Simulation summary

BaCrS2 (P4/nmm), (100) surface, 4.5 Å film
functional: DFT (PBEsol)
average distance from each atom to its closest neighbor: 2.495 Å
film thickness t from the outermost nuclear positions: 2.543 Å
minimum atomic pair distance r_min: 2.329 Å

MgZrN2 (Pnma), (100) surface, 9.6 Å film
functional: HSE06 hybrid DFT
average distance from each atom to its closest neighbor: 2.053 Å
film thickness t from the outermost nuclear positions: 7.817 Å
minimum atomic pair distance r_min: 1.978 Å

(1 0 0)-oriented Ir₂EuSi₂ surface (I4/mmm), 8.1 Å film
functional: DFT (PBEsol)
average distance from each atom to its closest neighbor: 2.508 Å
film thickness t from the outermost nuclear positions: 6.369 Å
minimum atomic pair distance r_min: 2.331 Å

Hf2C (R-3m), (11-20) surface, 8.2 Å film
functional: r2SCAN meta-GGA
average distance from each atom to its closest neighbor: 2.190 Å
film thickness t from the outermost nuclear positions: 6.513 Å
minimum atomic pair distance r_min: 2.132 Å

(0 0 1)-oriented Ti₄MgN₅ surface (Immm), 22.4 Å film
functional: r2SCAN meta-GGA
average distance from each atom to its closest neighbor: 2.077 Å
film thickness t from the outermost nuclear positions: 20.93 Å
minimum atomic pair distance r_min: 1.955 Å

(0 0 1)-oriented Sb₃Te₂Se₂ surface (C2/m), 14.3 Å film
functional: r2SCAN meta-GGA
average distance from each atom to its closest neighbor: 2.807 Å
film thickness t from the outermost nuclear positions: 13.47 Å
minimum atomic pair distance r_min: 2.698 Å

(1 1 0)-oriented Zn₅Hf₄Mg surface (P4/mmm), 4.6 Å film
functional: r2SCAN meta-GGA
average distance from each atom to its closest neighbor: 2.779 Å
film thickness t from the outermost nuclear positions: 2.893 Å
minimum atomic pair distance r_min: 2.750 Å

NiCoIr₂, (100)-oriented film, about 7 Å thick, with Pt for the outermost Co
functional: DFT (PBEsol)
average distance from each atom to its closest neighbor: 2.544 Å
thickness between the outermost atoms: 5.762 Å
shortest interatomic distance between a substituted site and the remainder of the film: 2.656 Å

(0 1 0)-oriented Zr₅C₄N surface (Immm), 7.0 Å film
functional: r2SCAN meta-GGA
average distance from each atom to its closest neighbor: 2.279 Å
film thickness t from the outermost nuclear positions: 4.683 Å
minimum atomic pair distance r_min: 2.221 Å

(1 0 0)-oriented Ni₂Nb surface (Cmcm), 7.8 Å film
functional: DFT (PBEsol)
average distance from each atom to its closest neighbor: 2.522 Å
film thickness t from the outermost nuclear positions: 6.325 Å
minimum atomic pair distance r_min: 2.519 Å

(0 0 1)-oriented Zr₂MgN₃ surface (Pnma), 9.5 Å film
functional: r2SCAN meta-GGA
average distance from each atom to its closest neighbor: 2.127 Å
film thickness t from the outermost nuclear positions: 7.878 Å
minimum atomic pair distance r_min: 2.083 Å

(1 0 0)-oriented Ru₂SrSiP surface (I4mm), 8.2 Å film
functional: r2SCAN meta-GGA
average distance from each atom to its closest neighbor: 2.476 Å
film thickness t from the outermost nuclear positions: 6.611 Å
minimum atomic pair distance r_min: 2.259 Å

(1 1 0)-oriented InCuAuTi surface (F4̄3m), 9.0 Å film
functional: r2SCAN meta-GGA
average distance from each atom to its closest neighbor: 2.684 Å
film thickness t from the outermost nuclear positions: 7.630 Å
minimum atomic pair distance r_min: 2.588 Å

(0 0 1)-oriented BaAsF surface (Cmcm), 10.7 Å film
functional: r2SCAN meta-GGA
average distance from each atom to its closest neighbor: 2.516 Å
film thickness t from the outermost nuclear positions: 8.582 Å
minimum atomic pair distance r_min: 2.348 Å

(1 1 0)-oriented Ni₂Co₃Si₅ surface (P4/mmm), 5.9 Å film
functional: r2SCAN meta-GGA
average distance from each atom to its closest neighbor: 2.343 Å
film thickness t from the outermost nuclear positions: 4.143 Å
minimum atomic pair distance r_min: 2.266 Å

(1 0 1)-oriented Ga₂PdSc₃ surface (P4/mmm), 6.3 Å film
functional: r2SCAN meta-GGA
average distance from each atom to its closest neighbor: 2.674 Å
film thickness t from the outermost nuclear positions: 5.397 Å
minimum atomic pair distance r_min: 2.545 Å

(1 0 0)-oriented NbTiGe₂Si₂ surface (C2), 6.4 Å film
functional: r2SCAN meta-GGA
average distance from each atom to its closest neighbor: 2.569 Å
film thickness t from the outermost nuclear positions: 4.685 Å
minimum atomic pair distance r_min: 2.514 Å

(0 0 1)-oriented MoV₁₁ surface (Immm), 19.0 Å film
functional: r2SCAN meta-GGA
average distance from each atom to its closest neighbor: 2.532 Å
film thickness t from the outermost nuclear positions: 16.91 Å
minimum atomic pair distance r_min: 2.467 Å

(112̄0)-oriented Al₂Co₃Ti₂ surface (R3m), 4.1 Å film
functional: r2SCAN meta-GGA
remark: doubtful
average distance from each atom to its closest neighbor: 2.387 Å
film thickness t from the outermost nuclear positions: 2.905 Å
minimum atomic pair distance r_min: 2.208 Å

(0 1 0)-oriented Nb₂Ta surface (Cmmm), 6.9 Å film
functional: r2SCAN meta-GGA
average distance from each atom to its closest neighbor: 2.801 Å
film thickness t from the outermost nuclear positions: 4.588 Å
minimum atomic pair distance r_min: 2.774 Å

(0 1 0)-oriented MoTa₂HfC₄ surface (C2/m), 7.9 Å film
functional: r2SCAN meta-GGA
average distance from each atom to its closest neighbor: 2.116 Å
film thickness t from the outermost nuclear positions: 6.342 Å
minimum atomic pair distance r_min: 2.016 Å

(1 0 0)-oriented AlMnGe surface (Pnma), 9.3 Å film
functional: r2SCAN meta-GGA
average distance from each atom to its closest neighbor: 2.623 Å
film thickness t from the outermost nuclear positions: 9.158 Å
minimum atomic pair distance r_min: 2.573 Å

(1 1 0)-oriented TaSi₂C₃ surface (Cmc2₁), 14.7 Å film
functional: r2SCAN meta-GGA
average distance from each atom to its closest neighbor: 1.884 Å
film thickness t from the outermost nuclear positions: 13.24 Å
minimum atomic pair distance r_min: 1.792 Å

(1 1 0)-oriented TiSc₄Sb₅ surface (I4/mmm), 11.5 Å film
functional: r2SCAN meta-GGA
average distance from each atom to its closest neighbor: 2.843 Å
film thickness t from the outermost nuclear positions: 9.138 Å
minimum atomic pair distance r_min: 2.659 Å

PuAs (Fm-3m), (110) surface, 12.2 Å film
functional: DFT (PBEsol)
average distance from each atom to its closest neighbor: 2.832 Å
film thickness t from the outermost nuclear positions: 10.09 Å
minimum atomic pair distance r_min: 2.805 Å

Ca4Mg (P-421c), (110) surface, 14.9 Å film
functional: r2SCAN meta-GGA
average distance from each atom to its closest neighbor: 3.462 Å
film thickness t from the outermost nuclear positions: 13.14 Å
minimum atomic pair distance r_min: 3.318 Å

(112̄0)-oriented rhombohedral KO₃I surface, 9.2 Å film
functional: r2SCAN meta-GGA
average distance from each atom to its closest neighbor: 2.012 Å
film thickness t from the outermost nuclear positions: 8.168 Å
minimum atomic pair distance r_min: 1.799 Å

(0 1 0)-oriented WNbTaSi₆ surface (Fmm2), 8.0 Å film
functional: r2SCAN meta-GGA
average distance from each atom to its closest neighbor: 2.530 Å
film thickness t from the outermost nuclear positions: 6.391 Å
minimum atomic pair distance r_min: 2.514 Å

Fe2O3 (R-3c), (10-11) surface, 7.8 Å film
functional: DFT (PBEsol)
average distance from each atom to its closest neighbor: 1.829 Å
film thickness t from the outermost nuclear positions: 7.435 Å
minimum atomic pair distance r_min: 1.762 Å

(1 0 0)-oriented GaNiRuV surface (I4̄m2), 3.8 Å film
functional: r2SCAN meta-GGA
average distance from each atom to its closest neighbor: 2.449 Å
film thickness t from the outermost nuclear positions: 2.425 Å
minimum atomic pair distance r_min: 2.392 Å

(0 0 1)-oriented HfIn₂O₅ surface (Cmcm), 10.7 Å film
functional: HSE06 hybrid DFT
average distance from each atom to its closest neighbor: 2.026 Å
film thickness t from the outermost nuclear positions: 8.632 Å
minimum atomic pair distance r_min: 1.924 Å

GaAuZr, (110)-oriented film, about 13 Å thick, with Al for the outermost Ga
functional: DFT (PBEsol)
average distance from each atom to its closest neighbor: 2.652 Å
thickness between the outermost atoms: 11.03 Å
shortest interatomic distance between a substituted site and the remainder of the film: 2.589 Å